[DFT (r2SCAN)] Zn2SnGeW2O12 [P-3, trigonal]: electron effective mass m* = 1.31 m_e
[SOGGA] TiBaO3 [C2221, orthorhombic], Sr_Ba defect (site 1 of 2), 1 in 6 (remark: doubtful: it includes the strain energy of another functional's geometry): ΔE_sub = 0.2 eV
[DFT-PBEsol] hcp Co [P63/mmc], V substituting for Co, 1 in 36 (remark: doubtful): density of states N(E) averaged over approximately EF ± 0.4 eV = 1.003 states/eV per atom, spin polarization near the Fermi level = -41.62 %, net magnetic moment of the simulation cell (spin only) = 51.94 μB, maximum atom-resolved spin moment = 1.661 μB
[DFT (r2SCAN)] Al2Ga2InN5 [Imm2, orthorhombic], neutral O_i defect, 30-atom cell, from the pure elements: E_f = 1.2 eV
[mTASK] KP2BiS6 [P21, monoclinic], neutral v_Bi defect, 40-atom cell: net magnetic moment of the simulation cell (spin only) = 1 μB, maximum atom-resolved spin moment = 0.318 μB
[DFT (r2SCAN)] Ni3Sc2Y [P4/mmm, tetragonal], (110) face, 9.0 Å film: surface energy per unit area = 1.3 J/m2
[hybrid DFT (HSE06)] W3P2N [R32]: density of states N(E) averaged over approximately EF ± 0.4 eV = 0.427 states/eV per atom
[hybrid DFT (HSE06)] CoAgF4 [Cmmm, orthorhombic] (remark: not the ground state): calculated band-gap energy = 2.6 eV
[r²SCAN-L] TiHfGe [P4/nmm, tetragonal], neutral O_i defect, 24-atom cell: density of states N(E) averaged over approximately EF ± 0.4 eV = 0.659 states/eV per atom
[hybrid DFT (HSE06)] K2YO6I [Fm-3m], (110) surface, 5.8 Å film: surface energy per unit area = 1.1 J/m2
[DFT (LDA)] cotunnite-type CaF2, neutral H_i defect, 24-atom cell, Ca-rich (remark: doubtful: it includes the strain energy of another functional's geometry): E_f = 3.0 eV
[DFT-PBEsol] L12 TaCo3 [Pm-3m], (311) surface, 6.5 Å film: vacuum work function = 4.5 eV
[BLYP+D3] SrLi4As2 [R-3m, rhombohedral], S_As defect, 1 in 14 (remark: doubtful: it includes the strain energy of another functional's geometry): ΔE_sub = -0.9 eV
[DFT (r2SCAN)] Zn2La4O [I4/mmm, tetragonal], (001) face, 7.3 Å film: vacuum work function = 2.3 eV
[mBEEF] TlLi2Cl3 [Immm, orthorhombic], (010) face, 12.8 Å film (remark: doubtful: it includes the strain energy of another functional's geometry): surface energy per unit area = 0.1 J/m2
[DFT (r2SCAN)] SnSrS2 [Pmn21, orthorhombic], (100) face, 10.4 Å film (remark: doubtful: it includes the strain energy of another functional's geometry): surface energy per unit area = 0.6 J/m2
[DFT-PBEsol] A15 W, vanadium on a lattice site (12-fold site), 1 in 32: density of states N(E) averaged over approximately EF ± 0.4 eV = 0.439 states/eV per atom
[hybrid DFT (HSE06)] BiSnIn, (100)-cut slab, about 9 Å thick, with Tl for the outermost In: calculated band-gap energy = 0.0 eV
[hybrid DFT (HSE06)] TiYNO2 [I212121, orthorhombic], neutral O_i defect, 40-atom cell: calculated widest gap in the density of states around EF = 2.092 eV, calculated energy separation between the highest filled and lowest empty states = 2.092 eV
[evGW0@r²SCAN] SnPb3S4 [Pmn21, orthorhombic], neutral Sn_Pb defect (site 1 of 2), 32-atom cell: calculated widest gap in the density of states around EF = 0.944 eV, calculated energy separation between the highest filled and lowest empty states = 0.944 eV
[MGGAC] SnCo2Zr2 [P4/mbm, tetragonal]: density of states N(E) averaged over approximately EF ± 0.2 eV = 0.733 states/eV per atom
[rev-vdW-DF2] HfTaSe4 [P-3m1]: density of states N(E) averaged over approximately EF ± 0.4 eV = 0.358 states/eV per atom
[HSE03] Al3InAs2Sb2 [P3m1, trigonal], (11-20) face, 6.4 Å film: electron affinity χ = 4.3 eV
[DFT-PBEsol] Mn2RaO3 [C2/m, monoclinic], neutral O_i defect, 36-atom cell: net magnetic moment of the simulation cell (spin only) = 0.000 μB, maximum atom-resolved spin moment = 3.872 μB
[MACE-MPA-0 (machine-learned potential)] Rh3Ir4 [I4/mmm, tetragonal]: G_Hill = 193.5 GPa, Young's modulus (Voigt–Reuss–Hill average) = 494.3 GPa, elastic modulus C11 = 652.1 GPa, elastic modulus C12 = 202.8 GPa, elastic modulus C13 = 265.1 GPa, elastic modulus C33 = 563.7 GPa
[DFT-PBEsol] Al2InScN4 [R-3m, rhombohedral]: low-frequency dielectric constant = 30
[hybrid DFT (HSE06)] Sr3Pt8Zn [Cm], neutral Pt vacancy (site 2 of 4), 36-atom cell, from the pure elements (remark: doubtful: it includes the strain energy of another functional's geometry): E_f = 2.3 eV
[r²SCAN+D3(BJ)-ATM] ScYAsTe [R3m, rhombohedral]: ΔEf = -1.6 eV per atom
[HSEsol] Co5Ga4Al [P4/mmm], (110) surface, 8.0 Å film: calculated band-gap energy = 0.0 eV
[DFT (r2SCAN)] IrBaP [Cmce, orthorhombic], (010) face, 7.7 Å film: mean nearest-neighbour (NN) spacing = 2.562 angstrom, film thickness t from the outermost nuclear positions = 6.462 angstrom, separation of the closest pair of atoms = 2.163 angstrom
[DFT (r2SCAN)] W2Te5Se [P1, triclinic] (remark: doubtful: it includes the strain energy of another functional's geometry): ΔEf = 0.0 eV per atom
[MACE-MPA-0 (machine-learned potential)] Sn2NiFeNb2 [I-42d, tetragonal]: G_Hill = 77.20 GPa, Young's modulus (Voigt–Reuss–Hill average) = 202.3 GPa, elastic modulus C11 = 287.4 GPa, elastic modulus C12 = 120.3 GPa, elastic modulus C13 = 121.6 GPa, elastic modulus C33 = 298.9 GPa